Simulation summary

Q: What does hybrid DFT (HSE06) give for MgMn3Br8 in R-3m?
A: The computed minimum direct band gap is 4.29 eV.

Q: What does r2SCAN+U give for Rb2UBr2Cl4 in C2/m?
A: The formation energy relative to the convex hull is 3 meV atom⁻¹ and the ρ is 3.78 g/cm³.

Task: estimate the DFT (r2SCAN) result for Li2UPd5 in I4/mmm.
Answer: ⟨q_Bader⟩(Li) 0.84 e, ⟨q_Bader⟩(U) 1.57 e and ⟨q_Bader⟩(Pd) -0.65 e

Q: What does r2SCAN+U give for NaCoInF6 in P-31c?
A: The number of 2p electrons per fluorine atom in filled states is 5.6 and the centroid of the occupied F 2p PDOS (E_VBM = 0) is -3.57 eV.

Q: What does r2SCAN+U give for Sr2Mn3(HPO4)2(PO4)2 in P21/c?
A: The electron DOS effective mass is 0.52 mₑ, the effective density of states in the conduction band at room temperature is 9.3e+18 per cm³, the energy separation to the next conduction band of the same spin is 0.55 eV, the m*_DOS,h is 16 mₑ, the effective valence band density of states (300 K) is 1.5e+21 per cm³ and the energy offset ΔE to the next same-spin valence band is 0.12 eV.

Task: estimate the r2SCAN+rVV10 result for La2NiSb4 in P-4m2.
Answer: closest Ni–Sb contact distance 2.49 Å, dNN(Sb–Sb) 3.10 Å and closest La–Ni contact distance 3.21 Å

Task: estimate the DFT (r2SCAN) result for Ti4Rh3Pt2 in C2/m (remark: metallic, and in good metals electrons carry most of the heat).
Answer: B/G ratio 3.24, longitudinal wave velocity 5.03 km s⁻¹, speed of sound (transverse waves) 2.35 km s⁻¹, mean acoustic wave velocity 2.65 km s⁻¹, θD 319 K and κL,min 0.89 W m⁻¹ K⁻¹

Q: What does DFT (r2SCAN) give for recoil-free γ-ray resonance absorption by iridium-193 in Ba2RhIrGa6 in C2/m?
A: The iridium isomer shift referenced to metallic iridium is -0.04 mm/s.

Q: What does DFT (r2SCAN) give for Nb4SiC2 in Cmcm?
A: The reflectance at 450 nm is 50 %, the reflectance at 550 nm is 57 %, the reflectance at 633 nm is 59 % and the reflectance at 650 nm is 59 %.

Q: What does DFT (r2SCAN) give for BaSn2F11 in Cmmm?
A: The formation energy relative to the convex hull is 51 meV atom⁻¹, the cohesion energy is 4.12 eV/atom, the ρ is 3.66 g/cm³ and the E_form (SOC) is -2.811 eV/atom.

Task: estimate the r2SCAN+rVV10 result for Fr4HfPo4 in I-42m.
Answer: avg. Bader vol. (Fr) 49.4 Å³, avg. Bader vol. (Hf) 18.4 Å³ and avg. Bader vol. (Po) 66.2 Å³

Task: estimate the DFT (r2SCAN) result for SrPdPt2Ge2 in P-3m1.
Answer: optical dielectric constant (real part, 633 nm) -2.6 and ε2 at 633 nm 8.3

Task: estimate the r2SCAN+rVV10 result for C16H18BrNO2 in P21.
Answer: nitrogen electric field gradient (Vzz) 2.53 ×10²¹ V/m², quadrupole asymmetry parameter for nitrogen 0.21, N quadrupolar coupling constant CQ (absolute value) 1.25 MHz, highest pure quadrupole resonance frequency of nitrogen 1.01 MHz, bromine electric field gradient (Vzz) 71.9 ×10²¹ V/m² and quadrupole asymmetry parameter for bromine 0.13

Q: What does r2SCAN+rVV10 give for BiHg4S2Cl5 in P21?
A: The incompressibility is 24 GPa.

Q: What does DFT (r2SCAN) give for Hf2VZn in P4/mmm?
A: The ε2 at 3 eV excluding the intraband (Drude) term is 16 and the ε2 at 5 eV excluding the intraband (Drude) term is 8.5.

Task: estimate the DFT (r2SCAN) result for Cu5ZnP in P4/mmm.
Answer: computed electronic band gap 0.00 eV